Calculated properties

crystal  symmetry  system  functional  antisite concentration at 1000 K from a cluster expansion fitted to a machine-learned potential [%]  ordering energy from an MLIP-based cluster expansion [meV/atom]
ScHf₃N₄  Pm3̄m, no. 221  pair: Hf Sc  PET-MAD, in a cluster expansion on structures that the potential relaxed and DFT didn't  75  0.0